{"compound": "Mn6CoNi", "space_group": "P-6m2", "system": "periodic 1/1 multilayer", "method": "MEAM (force field)", "polycrystalline shear modulus in the Voigt-Reuss-Hill approximation [GPa]": 45.61, "polycrystalline Young's modulus (Hill) [GPa]": 124.2, "elastic constant C11 [GPa]": 222.9, "elastic constant C12 [GPa]": 124.2, "elastic constant C13 [GPa]": 104.9, "elastic constant C33 [GPa]": 232.8}
{"compound": "TiNi2SiGe", "space_group": "P4/mmm", "system": "periodic 2/2 multilayer", "method": "MACE-MPA-0 (machine-learned potential)", "polycrystalline shear modulus in the Voigt-Reuss-Hill approximation [GPa]": 72.03, "polycrystalline Young's modulus (Hill) [GPa]": 189.9, "Hill-averaged Poisson ratio": 0.319, "speed of sound (longitudinal, polycrystalline) [km/s]": 6.457, "S-wave velocity of the polycrystalline material [km/s]": 3.332, "ΘD (elastic) [K]": 465.2}
{"compound": "ordered Cs0.5Na0.5ZnAs0.5P0.5", "space_group": "P4mm", "system": "periodic 1/1 multilayer", "method": "PET-OMat-S (machine-learned potential)", "polycrystalline shear modulus in the Voigt-Reuss-Hill approximation [GPa]": 16.12, "polycrystalline Young's modulus (Hill) [GPa]": 39.44, "elastic constant C11 [GPa]": 62.83, "elastic constant C12 [GPa]": 11.85, "elastic constant C13 [GPa]": 10.10, "elastic constant C33 [GPa]": 33.41}
{"compound": "marcasite osmium dinitride", "method": "PET-OMat-S (machine-learned potential)", "polycrystalline shear modulus in the Voigt-Reuss-Hill approximation [GPa]": 207.4, "polycrystalline Young's modulus (Hill) [GPa]": 520.4, "Hill-averaged Poisson ratio": 0.254, "speed of sound (longitudinal, polycrystalline) [km/s]": 6.936, "S-wave velocity of the polycrystalline material [km/s]": 3.982, "ΘD (elastic) [K]": 627.7}
{"compound": "ordered Mg0.5Zn0.5O", "space_group": "P4/mmm", "system": "periodic 3/3 multilayer", "method": "PBEsol", "polycrystalline shear modulus in the Voigt-Reuss-Hill approximation [GPa]": 93.65, "polycrystalline Young's modulus (Hill) [GPa]": 238.1, "Hill-averaged Poisson ratio": 0.271, "speed of sound (longitudinal, polycrystalline) [km/s]": 7.506, "S-wave velocity of the polycrystalline material [km/s]": 4.206, "ΘD (elastic) [K]": 657.1}
{"compound": "ordered Cd0.5Hg0.5Te", "space_group": "P3m1", "system": "periodic 1/1 multilayer", "method": "PBEsol", "polycrystalline shear modulus in the Voigt-Reuss-Hill approximation [GPa]": 13.46, "polycrystalline Young's modulus (Hill) [GPa]": 36.43, "Hill-averaged Poisson ratio": 0.353, "speed of sound (longitudinal, polycrystalline) [km/s]": 2.944, "S-wave velocity of the polycrystalline material [km/s]": 1.402, "ΘD (elastic) [K]": 144.3}
{"compound": "LaPrS2Cl2", "space_group": "P4mm", "system": "1 + 1 superlattice", "method": "PET-OMat-S (machine-learned potential)", "polycrystalline shear modulus in the Voigt-Reuss-Hill approximation [GPa]": 30.88, "polycrystalline Young's modulus (Hill) [GPa]": 80.53, "frequency of the highest optical mode at Γ in the computed cell [1/cm]": 276.1, "Hill-averaged Poisson ratio": 0.304, "speed of sound (longitudinal, polycrystalline) [km/s]": 4.752, "S-wave velocity of the polycrystalline material [km/s]": 2.521}
{"compound": "CdNiSn2N4", "space_group": "P222_1", "system": "periodic 2/2 multilayer", "method": "SevenNet-l3i5 (machine-learned potential)", "polycrystalline shear modulus in the Voigt-Reuss-Hill approximation [GPa]": 35.86, "polycrystalline Young's modulus (Hill) [GPa]": 98.01, "Hill-averaged Poisson ratio": 0.366, "speed of sound (longitudinal, polycrystalline) [km/s]": 5.098, "S-wave velocity of the polycrystalline material [km/s]": 2.341, "ΘD (elastic) [K]": 320.3}